Relaxed structures from a DFT study of these cases:
- an O vacancy with added 2 F near the interface of amorphous HfO2 on amorphous SiO2
- an O vacancy near the interface of amorphous HfO2 on amorphous SiO2

They can include metastable forms and reference structures, such as a clean host or a free molecule. Learned potentials proposed many of the starting structures, and made any amorphous part.

A periodic cell (F2Hf40O149Si35, charge +2), relaxed in r2SCAN:
226
Lattice="11 0 0 0 11 0 0 0 24.3671" pbc="T T T"
O 6.946 3.548 0.15
Si 8.016 2.321 0.219
Hf 7.973 7.349 0.164
Hf 3.265 10.639 0.212
O 1.16 3.274 0.561
O 0.867 8.5 0.558
Hf 4.338 7.515 0.848
O 7.16 1.151 1.028
O 9.28 2.828 1.137
Hf 10.52 4.607 1.123
Hf 10.764 10.128 1.212
O 1.501 0.193 1.34
O 6.218 8.102 1.263
O 9.012 8.72 1.439
O 8.689 5.836 1.5
Hf 7.272 10.057 1.552
O 3.46 9.24 1.803
O 3.954 0.82 1.852
Hf 2.285 2.031 1.937
O 9.32 0.196 2.161
O 0.595 5.774 2.336
O 3.434 6.672 2.434
O 4.021 3.323 2.563
Hf 5.59 1.911 2.742
O 0.295 1.986 2.888
O 5.783 10.766 2.932
O 7.31 3.005 3.017
O 0.206 9.031 2.971
Hf 9.091 1.946 3.196
Hf 7.86 5.017 3.228
Hf 1.601 7.529 3.18
O 9.716 4.127 3.306
O 1.092 3.145 3.361
O 7.579 9.2 3.383
Hf 9.346 8.296 3.526
Hf 3.63 10.397 3.486
O 5.96 5.531 3.609
Hf 4.029 5.109 3.682
O 2.449 0.981 3.897
O 8.082 0.628 4.41
Hf 0.246 4.997 4.409
O 8.328 6.667 4.352
O 2.737 8.686 4.402
O 2.159 5.868 4.508
O 10.906 7.072 4.489
O 5.328 1.668 4.647
Hf 6.576 10.126 4.895
Hf 1.131 1.864 5.172
O 9.978 2.267 5.184
O 4.58 10.195 5.213
O 3.859 3.841 5.282
O 6.075 8.178 5.432
O 9.312 9.073 5.404
O 7.599 4.433 5.485
O 4.444 6.256 5.55
O 1.28 3.846 5.723
O 0.257 0.11 5.801
Hf 6.523 6.227 5.778
Hf 9.157 0.276 6.125
O 10.126 5.27 6.103
Hf 4.064 8.376 6.124
Hf 4.449 2.214 6.389
Hf 9.832 7.277 6.362
Hf 9.018 3.578 6.638
Hf 2.77 5.119 6.565
O 2.427 1.629 6.69
O 7.242 10.624 6.722
O 7.994 6.853 7.095
O 0.526 8.01 7.117
O 8.343 1.794 7.173
O 2.731 9.751 7.32
O 3.18 6.986 7.442
Hf 0.763 10.036 7.42
O 4.867 0.568 7.543
O 5.932 2.901 7.589
O 3.441 3.672 7.914
O 1.273 5.438 7.95
O 5.044 8.784 7.871
O 9.72 10.325 7.856
O 10.99 3.046 7.96
O 5.857 5.786 8.036
Hf 6.724 1 8.274
O 8.759 4.256 8.534
Hf 1.8 2.237 8.594
O 0.819 0.496 8.813
Hf 1.673 7.324 8.769
Hf 3.972 10.321 8.945
Hf 7.794 6.116 9.019
O 9.863 6.573 8.984
Hf 10.822 4.625 9.211
Hf 5.096 4.023 9.259
Hf 4.864 7.359 9.276
O 3.334 1.268 9.516
O 0.427 8.928 9.505
O 3.124 8.47 9.598
O 8.412 1.207 9.654
O 6.02 10.498 9.657
O 6.894 7.692 9.767
Hf 9.953 10.875 9.842
O 3.761 5.763 9.886
O 5.963 2.244 10.033
O 6.821 4.703 10.207
O 1.388 3.501 10.271
O 1.026 6.169 10.403
Hf 7.973 3.013 10.566
Hf 10.379 7.694 10.746
O 8.997 9.232 10.659
O 9.874 3.703 10.878
O 3.991 3.633 11.039
Hf 6.916 9.405 11.081
O 4.984 8.225 11.197
O 10.788 0.899 11.254
O 3.786 10.531 11.274
Hf 4.181 1.637 11.404
Hf 2.607 5.071 11.477
O 8.945 6.386 11.513
Hf 0.279 2.626 11.952
O 7.617 10.963 12.071
Si 4.164 9.247 12.18
O 2.387 1.916 12.382
O 7.85 2.542 12.425
O 0.462 7.735 12.362
F 7.272 7.841 12.597
O 5.508 1.439 12.813
Si 7.107 1.2 12.981
O 1.067 4.389 13.003
O 3.542 5.981 12.971
Si 8.404 6.736 12.984
O 5.586 9.643 12.978
O 3.095 8.77 13.295
O 0.363 1.961 13.842
Si 1.901 1.51 13.919
O 7.673 5.64 13.877
Si 0.041 7.592 13.904
O 9.411 7.601 13.881
O 2.136 10.959 14.13
O 9.716 4.229 14.347
Si 4.389 6.154 14.344
O 5.472 7.415 14.342
Si 5.926 8.956 14.445
O 7.522 0.961 14.518
Si 0.31 4.646 14.48
Si 2.187 9.423 14.52
O 5.1 4.715 14.614
O 0.497 6.245 14.648
O 0.688 8.853 14.639
O 2.834 2.3 14.951
O 7.403 9.355 14.972
Si 8.379 4.803 15.101
F 4.991 9.881 15.31
Si 7.785 10.837 15.631
O 3.562 6.469 15.716
O 7.231 3.864 15.766
O 0.758 4.01 15.893
Si 5.613 4.006 15.993
O 2.8 9.193 15.979
O 9.29 10.974 16.209
O 4.993 2.542 16.309
O 8.916 5.748 16.302
Si 3.447 2.094 16.439
O 0.367 1.52 16.845
O 6.788 0.096 16.863
O 3.192 0.6 16.955
Si 0.948 3.028 17.168
O 5.042 4.926 17.224
Si 4.303 6.388 17.169
O 5.577 7.385 17.328
Si 3.215 10.037 17.289
Si 10.076 0.708 17.424
O 2.545 3.004 17.435
Si 8.947 5.793 17.919
O 4.678 9.784 17.893
Si 6.137 10.382 18.133
O 9.187 1.808 18.244
O 3.258 6.841 18.315
O 10.313 6.488 18.42
O 2.258 9.411 18.439
O 0.194 3.493 18.531
O 7.773 6.657 18.531
O 10.458 10.589 18.531
O 8.729 4.331 18.558
Si 6.508 7.587 18.643
O 7.026 9.117 18.623
Si 9.686 3.14 19.035
Si 2.598 8.032 19.227
O 6.097 0.45 19.324
Si 10.686 7.173 19.83
O 1.255 7.44 19.827
O 5.795 7.179 20.04
Si 9.953 10.183 20.013
O 9.906 8.573 20.114
O 8.518 10.83 20.366
O 3.565 8.432 20.482
Si 7.073 0.505 20.589
O 9.601 2.971 20.664
O 7.175 2.07 20.931
O 10.348 6.143 21.056
O 10.993 10.806 21.105
Si 4.702 7.517 21.173
Si 8.341 2.875 21.68
O 3.948 6.183 21.703
O 6.352 10.746 21.812
O 7.766 4.322 22.131
O 5.471 8.315 22.394
Si 0.403 0.226 22.588
O 0.928 1.777 22.629
Si 10.56 6.535 22.61
O 0.951 7.437 22.566
O 2.539 4.027 22.734
O 5.15 4.131 22.739
Si 3.822 5.056 22.866
Si 6.133 9.691 22.97
O 1.706 10.189 22.999
O 8.609 2.06 23.092
O 9.333 7.413 23.151
Si 6.615 4.547 23.26
Si 1.887 2.762 23.503
Si 1.602 8.541 23.5
O 10.687 5.299 23.674
O 10.368 10.845 23.748
O 6.663 6.06 23.785
O 3.197 8.509 23.796
O 7.47 9.376 23.853
O 5.171 10.364 24.108
O 2.985 1.759 24.193
O 3.825 5.832 24.282

A periodic cell (F2Hf40O149Si35, charge +2), relaxed in r2SCAN:
226
Lattice="11 0 0 0 11 0 0 0 24.3671" pbc="T T T"
O 6.961 3.412 0.11
Hf 8.042 7.319 0.134
Si 8.114 2.257 0.208
Hf 3.299 10.656 0.204
O 1.223 3.28 0.535
O 0.929 8.498 0.55
Hf 4.322 7.498 0.821
O 7.392 1.028 1.052
O 9.341 2.851 1.123
Hf 10.583 4.606 1.121
O 6.215 8.024 1.241
Hf 10.813 10.152 1.208
O 1.589 0.195 1.329
O 8.983 8.835 1.397
O 8.758 5.883 1.522
Hf 7.081 9.94 1.473
O 4.008 0.848 1.819
O 3.497 9.241 1.787
Hf 2.348 2.064 1.924
O 0.644 5.787 2.321
O 9.758 0.318 2.386
O 3.447 6.655 2.41
O 4.085 3.338 2.563
Hf 5.633 1.927 2.78
O 0.386 2.078 2.9
O 0.222 8.995 2.926
O 5.752 10.768 2.937
O 7.328 3.045 2.965
Hf 9.155 1.988 3.203
Hf 7.891 5.039 3.241
Hf 1.616 7.529 3.157
O 1.212 3.245 3.344
O 9.758 4.159 3.302
O 7.559 9.229 3.329
Hf 9.344 8.342 3.481
Hf 3.634 10.405 3.47
O 5.989 5.561 3.613
Hf 4.059 5.124 3.689
O 2.505 1.02 3.882
O 8.063 0.671 4.379
Hf 0.279 5.024 4.409
O 8.348 6.716 4.354
O 2.753 8.697 4.383
O 2.184 5.888 4.512
O 10.914 7.091 4.459
O 5.369 1.697 4.67
Hf 6.586 10.147 4.876
Hf 1.163 1.899 5.138
O 10.007 2.291 5.176
O 4.588 10.214 5.201
O 3.862 3.849 5.275
O 9.309 9.123 5.348
O 6.087 8.197 5.417
O 7.639 4.461 5.461
O 4.465 6.266 5.55
O 1.284 3.865 5.745
O 0.28 0.14 5.76
Hf 6.541 6.251 5.774
Hf 9.169 0.306 6.078
O 10.146 5.303 6.096
Hf 4.075 8.393 6.111
Hf 9.828 7.308 6.305
Hf 4.457 2.232 6.398
Hf 9.052 3.599 6.638
Hf 2.78 5.134 6.566
O 2.436 1.64 6.678
O 7.258 10.646 6.701
O 8.355 1.817 7.144
O 8.014 6.881 7.088
O 0.51 8.037 7.094
O 2.74 9.758 7.306
O 3.179 7.008 7.426
Hf 0.774 10.066 7.375
O 4.879 0.579 7.535
O 5.946 2.916 7.588
O 9.735 10.353 7.813
O 3.453 3.683 7.908
O 1.284 5.46 7.95
O 5.054 8.796 7.858
O 10.991 3.068 7.958
O 5.875 5.803 8.021
Hf 6.744 1.01 8.254
O 8.769 4.274 8.525
Hf 1.806 2.253 8.579
Hf 1.667 7.357 8.747
O 0.831 0.509 8.781
Hf 3.982 10.334 8.933
Hf 7.807 6.132 9.009
O 9.871 6.579 9.01
Hf 10.833 4.648 9.212
Hf 5.111 4.036 9.257
Hf 4.873 7.372 9.264
O 3.339 1.281 9.502
O 0.424 8.954 9.494
O 8.422 1.214 9.631
O 3.131 8.48 9.586
O 6.031 10.509 9.643
O 6.902 7.703 9.76
Hf 9.972 10.876 9.807
O 3.789 5.767 9.873
O 5.974 2.254 10.029
O 6.837 4.715 10.198
O 1.4 3.519 10.26
O 1.049 6.199 10.396
Hf 7.984 3.019 10.552
O 9.003 9.248 10.643
Hf 10.388 7.712 10.747
O 9.883 3.716 10.87
O 3.999 3.641 11.031
Hf 6.926 9.42 11.069
O 10.796 0.912 11.218
O 4.993 8.235 11.184
O 3.796 10.541 11.256
Hf 4.194 1.647 11.39
Hf 2.616 5.085 11.459
O 8.962 6.409 11.53
Hf 0.289 2.631 11.934
O 7.623 10.976 12.061
Si 4.171 9.257 12.164
O 2.394 1.912 12.363
O 7.858 2.554 12.413
O 0.464 7.753 12.368
F 7.288 7.868 12.603
O 5.516 1.451 12.807
O 3.551 5.997 12.95
Si 7.115 1.212 12.971
O 1.081 4.392 12.986
Si 8.415 6.76 12.996
O 5.59 9.658 12.964
O 3.101 8.779 13.277
O 0.369 1.96 13.822
Si 1.907 1.51 13.899
O 7.679 5.661 13.881
Si 0.049 7.596 13.91
O 9.421 7.616 13.903
O 2.138 10.96 14.124
O 9.72 4.229 14.31
Si 4.396 6.166 14.322
O 5.47 7.435 14.331
Si 5.927 8.974 14.432
O 7.537 0.973 14.507
Si 0.316 4.643 14.457
Si 2.201 9.424 14.511
O 5.112 4.73 14.591
O 0.504 6.24 14.637
O 0.707 8.848 14.652
O 2.84 2.305 14.928
O 7.403 9.367 14.967
Si 8.391 4.799 15.081
F 5.002 9.915 15.292
Si 7.79 10.85 15.622
O 7.238 3.866 15.745
O 3.558 6.469 15.691
O 0.753 3.992 15.867
Si 5.621 4.018 15.97
O 2.832 9.193 15.963
O 9.296 10.967 16.202
O 4.997 2.556 16.287
O 8.954 5.717 16.291
Si 3.454 2.102 16.415
O 0.375 1.503 16.847
O 6.795 0.127 16.853
O 3.208 0.606 16.932
Si 0.949 3.018 17.147
Si 4.305 6.397 17.14
O 5.053 4.94 17.201
O 5.573 7.405 17.288
Si 3.234 10.046 17.27
Si 10.078 0.696 17.422
O 2.547 3.005 17.413
Si 8.954 5.779 17.905
O 4.692 9.799 17.887
Si 6.153 10.396 18.119
O 9.187 1.804 18.23
O 3.262 6.847 18.289
O 10.312 6.479 18.418
O 2.269 9.422 18.415
O 0.193 3.496 18.503
O 7.768 6.652 18.476
O 10.435 10.579 18.54
O 8.726 4.328 18.567
Si 6.517 7.598 18.594
O 7.049 9.123 18.578
Si 9.692 3.133 19.018
Si 2.602 8.039 19.196
O 6.112 0.444 19.329
Si 10.696 7.164 19.822
O 1.26 7.45 19.797
O 5.808 7.195 19.994
Si 9.943 10.166 20.024
O 9.908 8.555 20.124
O 8.501 10.785 20.404
O 3.567 8.425 20.457
Si 7.066 0.485 20.61
O 9.631 2.943 20.643
O 7.2 2.044 20.961
O 10.397 6.124 21.051
Si 4.706 7.5 21.125
O 10.987 10.8 21.107
O 3.977 6.148 21.638
Si 8.392 2.841 21.679
O 6.3 10.745 21.826
O 7.817 4.284 22.139
O 5.457 8.284 22.364
O 1.013 7.432 22.549
Si 0.415 0.236 22.582
O 0.952 1.782 22.605
Si 10.634 6.516 22.6
O 2.575 4.014 22.685
O 5.188 4.121 22.729
Si 3.856 5.042 22.818
Si 6.14 9.639 22.948
O 1.721 10.202 22.986
O 8.708 2.024 23.076
O 9.412 7.397 23.148
Si 6.661 4.482 23.266
Si 1.927 2.757 23.47
Si 1.639 8.554 23.483
O 10.753 5.286 23.666
O 6.748 5.987 23.814
O 3.239 8.544 23.763
O 7.488 9.277 23.773
O 10.389 10.877 23.755
O 3.034 1.755 24.145
O 3.836 5.838 24.222
O 5.279 10.287 24.205

A periodic cell (F2Hf40O149Si35, charge +2), relaxed in r2SCAN:
226
Lattice="11 0 0 0 11 0 0 0 24.3671" pbc="T T T"
O 7.071 3.673 0.13
Si 8.034 2.355 0.206
Hf 8.066 7.344 0.169
Hf 3.369 10.755 0.189
O 1.266 3.277 0.56
O 0.891 8.716 0.628
O 7.06 1.229 0.923
Hf 4.378 7.592 0.868
O 9.353 2.771 1.098
Hf 10.643 4.581 1.134
O 6.285 8.03 1.227
O 1.712 0.265 1.277
O 9.07 8.694 1.407
Hf 10.883 10.423 1.441
O 8.76 5.822 1.503
Hf 7.293 10.061 1.475
O 4.052 0.876 1.841
O 3.501 9.267 1.833
O 9.034 0.109 2.007
Hf 2.312 2.101 2.037
O 0.704 5.828 2.263
O 3.48 6.689 2.439
O 4.191 3.359 2.503
Hf 5.692 1.927 2.686
O 0.175 1.299 2.919
O 5.863 10.77 2.927
O 7.403 2.995 2.966
O 0.223 9.117 3.032
Hf 9.259 1.846 3.11
O 9.841 4.096 3.227
Hf 7.938 4.939 3.19
Hf 1.634 7.594 3.166
O 7.553 9.097 3.308
O 1.524 3.407 3.38
Hf 9.357 8.26 3.395
Hf 3.756 10.424 3.463
Hf 4.036 5.078 3.629
O 6.007 5.495 3.613
O 2.597 0.991 3.893
Hf 0.423 4.936 4.307
O 8.177 0.568 4.369
O 8.355 6.64 4.356
O 10.918 7.042 4.359
O 2.78 8.706 4.431
O 5.4 1.665 4.627
O 2.222 5.938 4.561
Hf 6.685 10.072 4.839
Hf 1.151 1.905 4.963
O 10.026 2.26 5.153
O 4.687 10.134 5.205
O 3.929 3.862 5.289
O 9.29 9.061 5.311
O 7.647 4.371 5.432
O 6.15 8.147 5.474
Hf 6.556 6.189 5.646
O 4.49 6.262 5.573
O 0.329 0.102 5.713
O 1.313 3.807 5.796
O 10.198 5.229 5.997
Hf 9.241 0.276 6.051
Hf 4.112 8.328 6.087
Hf 9.788 7.22 6.161
Hf 4.485 2.193 6.309
Hf 9.1 3.56 6.533
Hf 2.783 5.085 6.542
O 2.479 1.594 6.593
O 7.321 10.601 6.696
O 8.034 6.712 7.058
O 0.451 7.946 7.06
O 8.43 1.769 7.151
Hf 0.823 9.998 7.262
O 2.792 9.662 7.353
O 4.927 0.523 7.477
O 3.131 6.957 7.463
O 5.95 2.824 7.623
O 9.812 10.284 7.772
O 3.455 3.649 7.919
O 5.025 8.665 7.931
O 0.02 2.947 8.002
O 1.218 5.374 7.963
O 5.825 5.691 8.105
Hf 6.834 0.94 8.187
Hf 1.846 2.188 8.466
O 8.822 4.173 8.456
O 0.944 0.384 8.723
Hf 1.538 7.22 8.668
Hf 4.07 10.398 8.846
Hf 7.82 5.923 8.935
O 9.807 6.434 9.199
Hf 5.113 3.904 9.268
Hf 10.8 4.508 9.251
Hf 4.964 7.226 9.271
O 3.382 1.27 9.495
O 0.39 8.849 9.497
O 6.105 10.406 9.507
O 3.111 8.406 9.629
O 8.426 1.03 9.678
Hf 10.107 10.735 9.744
O 6.932 7.485 9.816
O 3.781 5.727 9.915
O 5.959 2.115 10.111
O 6.897 4.523 10.195
O 1.397 3.437 10.272
O 0.99 6.104 10.426
Hf 7.949 2.784 10.656
O 9.044 9.222 10.677
Hf 10.406 7.616 10.845
O 9.829 3.574 10.912
Hf 6.992 9.301 10.896
O 3.988 3.571 11.045
O 2.591 8.222 10.993
O 10.84 0.805 11.192
O 3.862 10.506 11.227
O 5.121 8.301 11.302
Hf 4.202 1.59 11.434
Hf 2.575 5.019 11.409
Hf 0.307 2.526 11.908
O 9.012 6.529 11.869
Si 3.765 9.025 11.864
O 6.993 10.667 12.247
O 2.399 1.833 12.397
O 7.798 2.199 12.483
O 0.459 7.873 12.473
F 7.309 8.105 12.826
O 1.048 4.338 12.945
O 3.525 5.989 12.888
O 5.341 1.472 13.049
Si 6.888 1.008 13.129
Si 8.438 7.027 13.265
O 3.271 8.836 13.383
O 0.366 1.927 13.83
Si 1.907 1.494 13.94
Si 0.089 7.654 14.015
O 9.479 7.886 14.144
O 9.64 4.183 14.233
O 7.73 5.921 14.186
O 2.101 10.949 14.238
Si 4.335 6.11 14.251
Si 0.243 4.599 14.376
O 5.466 7.328 14.385
O 7.49 0.64 14.577
O 5.036 4.684 14.576
O 0.405 6.189 14.58
Si 2.343 9.429 14.597
O 0.932 8.718 14.857
O 2.835 2.314 14.964
F 5.201 9.808 14.974
Si 8.436 4.804 15.141
Si 5.929 8.471 15.408
O 3.423 6.472 15.582
O 7.406 9.088 15.629
O 7.212 3.921 15.765
O 0.699 3.965 15.787
Si 7.754 10.725 15.852
Si 5.609 4.103 15.982
O 3.09 9.281 16.017
O 4.941 2.707 16.432
O 9.186 5.476 16.401
O 9.254 10.953 16.393
Si 3.404 2.213 16.472
O 0.33 1.555 16.924
O 5.494 7.711 16.925
O 6.728 0.26 16.985
O 3.22 0.724 17.041
Si 4.186 6.513 16.997
Si 0.863 3.098 17.134
O 5.109 5.192 17.138
Si 3.248 10.17 17.349
O 2.462 3.123 17.425
Si 10.048 0.765 17.552
Si 8.893 5.79 17.949
O 7.54 6.649 18.006
O 4.694 9.875 17.981
O 3.297 7.041 18.196
O 9.143 1.911 18.289
Si 6.13 10.518 18.262
O 0.082 3.668 18.439
Si 6.482 7.71 18.448
O 2.22 9.536 18.42
O 10.088 6.667 18.534
O 7.052 9.195 18.552
O 10.449 10.699 18.695
O 8.618 4.447 18.793
Si 9.648 3.239 19.088
Si 2.56 8.144 19.185
O 6.028 0.462 19.523
O 5.685 7.245 19.748
O 1.234 7.465 19.693
Si 10.667 7.253 19.913
Si 9.934 10.268 20.17
O 9.946 8.657 20.273
O 3.535 8.483 20.43
O 8.441 10.818 20.444
Si 7.071 0.609 20.737
O 9.708 3.006 20.699
O 7.261 2.189 20.87
O 10.473 6.173 21.103
Si 4.728 7.587 21.055
O 10.916 10.933 21.257
O 4.071 6.232 21.625
Si 8.423 2.945 21.691
O 6.365 10.993 22.037
O 7.866 4.401 22.099
O 5.578 8.457 22.139
O 1.017 1.883 22.622
O 1.022 7.528 22.638
Si 0.453 0.351 22.706
O 2.633 4.112 22.727
O 5.243 4.189 22.702
Si 10.671 6.571 22.668
Si 3.924 5.13 22.835
Si 6.21 9.712 22.979
O 1.75 10.289 22.997
O 8.617 2.083 23.067
O 9.412 7.42 23.142
Si 6.705 4.63 23.222
Si 2.024 2.816 23.497
Si 1.626 8.672 23.577
O 10.801 5.316 23.693
O 6.73 6.157 23.663
O 3.238 8.601 23.798
O 7.567 9.336 23.776
O 10.48 0.049 23.928
O 3.152 1.807 24.093
O 3.919 5.935 24.224
O 5.303 10.207 24.246

A periodic cell (F2Hf40O149Si35, charge +3, net moment 1 μB), relaxed in r2SCAN:
226
Lattice="11 0 0 0 11 0 0 0 24.3671" pbc="T T T"
Hf 7.937 7.452 0.036
Si 7.909 2.422 0.215
O 6.917 3.72 0.17
Hf 3.251 10.776 0.223
O 0.785 8.666 0.51
O 1.087 3.329 0.621
Hf 4.274 7.594 0.89
O 6.964 1.28 0.958
O 9.231 2.865 1.094
Hf 10.494 4.704 1.078
O 6.16 8.17 1.17
Hf 10.733 10.297 1.206
O 1.487 0.289 1.265
O 8.973 8.742 1.33
O 8.641 5.899 1.433
Hf 7.213 10.135 1.44
O 3.399 9.316 1.848
O 9.023 0.172 1.942
O 3.901 0.897 1.886
Hf 2.147 2.107 2.062
O 0.575 5.893 2.29
O 4.094 3.398 2.503
O 3.37 6.745 2.504
Hf 5.585 1.989 2.655
O 0.127 9.13 2.939
O 5.776 10.812 2.923
O 0.153 1.6 2.988
O 7.316 3.022 2.99
Hf 9.183 1.904 3.08
Hf 7.813 4.996 3.109
O 9.736 4.172 3.218
Hf 1.573 7.67 3.223
O 7.498 9.163 3.255
Hf 9.269 8.288 3.362
Hf 3.686 10.473 3.498
O 1.593 3.552 3.564
Hf 3.9 5.091 3.643
O 5.887 5.506 3.6
O 2.465 0.987 3.914
Hf 0.285 5.047 4.279
O 8.265 6.656 4.282
O 8.124 0.59 4.353
O 10.846 7.142 4.404
O 2.708 8.789 4.47
O 5.271 1.725 4.595
O 2.114 6.008 4.644
Hf 6.63 10.103 4.815
Hf 1.008 1.896 4.963
O 9.914 2.301 5.176
O 3.821 3.925 5.342
O 9.167 9.085 5.297
O 4.634 10.225 5.263
O 7.534 4.415 5.443
O 6.084 8.194 5.415
Hf 6.495 6.227 5.63
O 4.423 6.318 5.589
O 0.211 0.113 5.679
O 1.21 3.857 5.805
O 10.128 5.287 5.994
Hf 9.13 0.333 6.077
Hf 4.075 8.384 6.123
Hf 9.755 7.311 6.202
Hf 4.367 2.232 6.27
Hf 8.994 3.618 6.516
O 2.386 1.623 6.576
Hf 2.757 5.22 6.616
O 7.193 10.669 6.705
O 7.984 6.76 7.042
O 0.389 8.024 7.141
O 8.347 1.822 7.191
Hf 0.756 10.06 7.25
O 2.705 9.666 7.38
O 4.796 0.5 7.526
O 3.149 7.017 7.526
O 5.823 2.769 7.619
O 0.061 3.078 7.839
O 9.745 10.307 7.774
O 3.371 3.686 7.929
O 5.034 8.729 7.912
O 1.204 5.501 8.015
O 5.763 5.692 8.09
Hf 6.775 0.962 8.273
O 8.813 4.224 8.433
Hf 1.812 2.215 8.47
O 0.856 0.451 8.723
Hf 1.583 7.386 8.818
Hf 7.745 5.968 8.93
Hf 3.95 10.194 8.986
Hf 10.762 4.585 9.222
Hf 5.071 3.947 9.263
O 9.733 6.44 9.293
Hf 4.85 7.263 9.305
O 3.43 1.211 9.359
O 0.359 8.903 9.621
O 6.053 10.414 9.592
O 8.382 1.063 9.686
O 3.119 8.403 9.716
O 6.878 7.516 9.802
Hf 10.048 10.721 9.773
O 3.772 5.701 9.972
O 5.942 2.136 10.086
O 1.319 3.434 10.246
O 6.865 4.537 10.181
O 1.004 6.215 10.52
Hf 7.923 2.819 10.688
O 8.984 9.189 10.654
O 9.801 3.595 10.871
O 3.924 3.523 10.976
Hf 10.334 7.618 10.954
Hf 6.98 9.299 10.967
O 10.764 0.795 11.204
O 3.78 10.511 11.2
O 5.086 8.269 11.252
Hf 4.197 1.58 11.379
Hf 2.497 4.935 11.424
Hf 0.228 2.514 11.938
O 8.957 6.538 11.984
Si 4.076 9.209 12.108
O 7.232 10.748 12.234
O 2.352 1.795 12.328
O 7.803 2.284 12.534
O 0.21 8.028 12.647
O 5.356 1.46 12.926
O 2.816 8.584 12.935
O 0.96 4.249 12.976
F 7.247 8.052 12.967
Si 6.912 1.045 13.136
O 3.296 5.623 13.063
Si 8.341 6.922 13.406
O 5.039 9.65 13.374
O 0.34 1.806 13.819
Si 1.884 1.396 13.869
O 2.111 10.821 14.095
O 7.627 5.738 14.215
O 5.046 7.121 14.225
Si 10.982 7.615 14.186
O 9.662 4.109 14.317
Si 2.254 9.272 14.297
Si 4.15 5.762 14.405
O 9.368 7.658 14.416
Si 0.251 4.545 14.463
O 5.036 4.434 14.644
O 0.444 6.139 14.587
Si 5.101 8.649 14.622
O 7.224 0.759 14.697
O 2.82 2.19 14.899
O 9.353 10.087 14.867
O 1.012 8.588 15.014
Si 8.405 4.676 15.197
F 6.406 8.893 15.429
O 3.627 9.148 15.422
Si 8.317 0.079 15.663
O 7.253 3.691 15.789
O 3.395 6.084 15.821
O 0.777 3.962 15.885
Si 5.646 3.788 16.016
O 9.423 1.094 16.234
O 5.018 2.317 16.31
Si 3.433 1.99 16.384
O 9.137 5.402 16.433
O 3.063 0.454 16.794
Si 3.585 9.966 16.994
O 7.641 10.486 16.995
O 5.146 4.751 17.246
O 0.643 1.658 17.25
Si 1.098 3.214 17.291
Si 4.161 6.048 17.264
O 5.11 10.092 17.309
O 2.72 3.07 17.373
O 5.165 7.319 17.526
Si 10.209 1.054 17.648
O 2.684 8.991 17.86
Si 8.94 5.847 17.965
O 7.544 6.592 18.082
Si 6.499 10.275 18.084
O 3.035 6.325 18.4
O 10.163 6.802 18.387
O 10.335 10.665 18.475
O 9.448 2.072 18.642
O 0.382 3.837 18.631
Si 6.327 7.395 18.688
O 6.759 8.928 18.922
O 8.869 4.583 18.952
Si 2.682 7.81 19.005
O 6.355 0.495 19.114
Si 9.935 3.448 19.33
O 1.237 7.749 19.637
Si 10.696 7.361 19.798
Si 9.971 10.312 20.029
O 5.835 6.809 20.119
O 3.729 8.309 20.139
O 9.923 8.716 20.211
Si 7.126 0.635 20.526
O 8.537 10.879 20.456
O 7.318 2.209 20.776
O 9.79 3.208 20.943
O 10.48 6.248 20.974
O 0.055 10.992 21.037
Si 4.724 7.469 21.113
Si 8.369 2.995 21.709
O 6.273 10.952 21.718
O 3.829 6.308 21.795
O 7.72 4.415 22.129
O 5.438 8.475 22.185
O 0.959 7.569 22.531
Si 0.429 0.338 22.561
O 0.934 1.886 22.649
Si 10.599 6.623 22.553
O 5.093 4.224 22.727
O 2.476 4.139 22.807
Si 6.077 9.827 22.839
Si 3.768 5.143 22.93
O 9.306 7.44 23.033
O 1.733 10.301 22.951
O 8.469 2.113 23.091
Si 6.56 4.659 23.236
Si 1.583 8.673 23.49
Si 1.866 2.849 23.567
O 10.722 5.399 23.632
O 6.589 6.192 23.683
O 7.412 9.46 23.723
O 10.376 10.933 23.695
O 3.17 8.592 23.828
O 5.138 10.455 24.025
O 2.982 1.875 24.236
O 3.808 5.885 24.361
